Calculated properties

* Mo3Ag (Pm-3n, No. 223): optB88-vdW DOS at EF 0.646 states/eV per atom
* BaCdF2Cl2 (R-3m, No. 166), on the lattice of BaHgF2Cl2: GGA-PBEsol average nearest-neighbor distance ⟨dNN⟩ 2.423 angstrom
* Mg2ZnO3 (Immm, No. 71): GGA-PBE (remark: without LO-TO splitting) ω_max(Γ) 476 1/cm
* In5AlP2As4 (Pm): GGA-PBE shortest As nearest-neighbour distance 2.487 angstrom, longest As–X distance (X = first-shell neighbor) 2.682 angstrom
* Fe2Pt3Ni3 (P4mm, No. 99), -1.5% biaxial strain in the (001) plane: MACE-MPA-0 (machine-learned potential) energy difference ΔE with respect to the unstrained lattice 5.550 meV/atom, mean in-plane normal stress in the tension-positive convention -4.578 GPa
* β-quartz SiO2: PBE+D3 calculated band gap 5.52 eV [experiment: SiO2 (phase not stated): band gap = 9.0 eV (indirect)]
* OsP2 (Pnnm, No. 58), on the lattice of OsAs2: HSE calculated smallest valence-to-conduction band gap at the same k-point 1.505 eV
* Rb2VNbO6 (Fm-3m, No. 225): GGA-PBEsol formation energy -2.33 eV per atom